Computed values

a-HfO2 (6.7 OH/nm²), butanal adsorbed, 1.19 nm² cell, gas at 10 Pa
functional: transition-state theory on HSE06-D3(BJ)//r2SCAN+rVV10
remark: not checked against measurements; one patch of a glass that a learned potential made
log₁₀ of the equilibrium fractional surface coverage of the undissociated molecule at 250 °C, reactions excluded: -2.6